Computed values

At the r²SCAN level, Pt_Si in 4H-silicon carbide (h configuration on the Si sublattice, M(q = +2) = 0 μ_B, M(q = +1) = 1 μ_B) (remark: such energies were too low in their lab check) shows a classical (Franck-Condon) emission energy for radiative electron capture at charge +2 of 2.02 eV, a vertical photoionization energy for electron emission from charge state +1 of 2.53 eV, a vertical emission energy for radiative hole capture at charge state +1 of 0.08 eV and a vertical photoionization energy for hole emission from charge state +2 of 0.59 eV. At the HSE06 ΔSCF on r2SCAN+rVV10 geometries level, a surface Al atom (bonded to 3 O, and to S of the adsorbate; 0.2 Å below the adsorbate-free surface's top heavy atom) beside intact adsorbed H2S on bare amorphous Al2O3 (coverage 0.90 per nm²) (remark: its lab check passed, but had no case like this; one small patch, and a learned potential made the glass; its calibration, in a metal, may not carry over; at best metastable, as a reacted form is lower) shows a binding energy E_b of the aluminum 2p3/2 level with respect to the vacuum level of the surface without adsorbates (calibrated to one measured line) of 79.44 eV. At the RPBE//rev-vdW-DF2 level, the elementary step CH3C(CH2)CH3* + O* → CH3C(CH2)CH2* + OH* on Mo(111) (remark: not checked against measurements) shows a reaction energy at infinite separation of the adsorbed species of 0.00 eV. According to r²SCAN, an O atom (bonded to 2 In and 2 Zn; 2.94 Å from the defect) at interstitial H (charge -1; as a hydroxyl; nearest metals In at 2.4 Å, In at 2.5 Å, Ga at 2.9 Å, Ga at 2.9 Å and In at 3.1 Å) in non-crystalline In–Ga–Zn oxide with [In]:[Ga]:[Zn] = 4:2:3 (remark: not checked against measurements; a learned potential made the glass; it may ionize in a larger cell; metals trap two of the electrons, and in HSE06 such forms are almost never as stable as charge +1; includes a lasting rearrangement of the glass; without the cell's charged background, about 0.2 eV higher per unit of positive charge; with the core hole its sign may differ) has an initial-state O 1s core-level binding energy shift relative to the O average in the defect-free film of 0.05 eV and a defect-induced initial-state shift in the O 1s binding energy of the same atom of -0.02 eV. At the CCSD(T)//ωB97X-D3(BJ) level, the gas-phase dissociative ionization e⁻ + Me-amd → CH3NC(CH3)NCH2⁺ + H + 2 e⁻ (parent molecule: the neutral radical of the N,N'-dimethylacetamidinato ligand) (remark: not checked against measurements) shows a reaction threshold energy from thermochemistry at 0 K of 10.20 eV. According to PBEsol, the band of the scissor of NH2 bonded to Mo (one mode per cell) at the reacting site after the step O-MoCl4* + NH3 → O-MoCl3(NH2)* + HCl (earlier: MoCl5 binds at O-H and loses Cl as HCl) on α-cristobalite SiO2(101) with 4.9 single silanols per nm² (1.6 nm² cell) (remark: such values missed their lab check in r2SCAN+rVV10; the product may have lower forms) has a harmonic wavenumber of 1467 cm⁻¹. At the r2SCAN+rVV10 level, wurtzite Al0.75Sc0.25N with Ga on 33.3% of the cation sites (stress-free, one quasi-random Al20Ga16Sc12N48 cell) shows a mean Z* of Al normal to the c axis of 2.62 e, an average Born effective charge of Al along the c axis of 2.73 e, a mean Z* of Ga normal to the c axis of 2.66 e, an average Born effective charge of Ga along the c axis of 2.77 e, a mean Z* of Sc normal to the c axis of 3.01 e and an average Born effective charge of Sc along the c axis of 3.26 e. According to ωB97X-D3(BJ), gaseous PCl2(NEt2)⁺ (doublet, cation of: dichloro(diethylamino)phosphine) (remark: the ion is at best metastable) has a zero-point energy of 3.946 eV. According to r2SCAN+rVV10//rev-vdW-DF2, the reaction CH2CH* → C2H2* + H* on Si-terminated CoSi2(111) (remark: the same calculation in rev-vdW-DF2 missed its lab check) has a reaction barrier measured from the adsorbed reactant of 0.98 eV. At the LDA on r2SCAN+rVV10 geometries level, N in place of O at the 180° domain wall on (110) in polar orthorhombic (Pca21) Hf0.5Zr0.5O2 (with the tetragonal pattern reversed and the polar layers in register, cations ordered in planes that alternate along c, charge -1, defect at (0.25, 0.75, 0.25) of the non-polar parent's cell, 3-fold O site, one defect per 74 Å² of wall, wall moving with oxygen crossing the cation plane) (remark: not checked against measurements; depends on the cell's width) shows a barrier to domain-wall motion in the defect-free reference, same wall area of 0.257 eV. At the HISS level, the O-site N dopant in amorphous InGaZnO (In/Ga/Zn = 2/1/1) (on a threefold-coordinated O site with Ga (1.83, 1.84 Å) and Zn (2.03 Å) neighbors in the pristine host) (remark: a learned potential made the glass; not checked against measurements, and a related check on crystals missed; one site in one model) shows a trap depth E_c − E_t (+1/-1) of 1.23 eV and a trap level E_t − E_v (+1/-1) of 2.16 eV. At the dielectric-dependent r2SCAN hybrid on r2SCAN geometries level, the intrinsic Frank partial in Si (silicon) (Fd-3m) ((111) stacking fault bounded by 1/3⟨111⟩ partials running along ⟨110⟩, minimum-energy core found, arrayed dipoles with a core-to-core spacing of 16 Å) (remark: the same calculation in HSE06 missed its lab check) shows a topmost filled level over both cores, measured from the top of the bulk valence band, at a bulk gap of 1.14 eV of 0.08 eV and an energy of the lowest empty state with respect to the top of the bulk valence band, taken over both cores, at a bulk energy gap of 1.14 eV of 0.73 eV.